Ag2AlBSe4 (I-4) by a fit to the RPA's screening (on r2SCAN's bands) → inverse screening length μ 1.25 Å⁻¹